DFT results

Task: estimate the r2SCAN result for an O atom (bonded to 2 In and 2 Zn; 2.17 Å from the defect) at interstitial H (charge -1; as H on metal; nearest metals In at 1.8 Å, Zn at 1.9 Å, Zn at 2.1 Å, Zn at 2.3 Å and In at 3.2 Å) in amorphous InGaZnO4 (cooled at 3 K/ps) (remark: such values missed their lab check; a learned potential made the glass; usually not the lowest form at this charge; includes a lasting rearrangement of the glass).
Answer: NQCC C_Q for ¹⁷O 3.17 MHz and quadrupolar asymmetry parameter η<sub>Q</sub> 0.22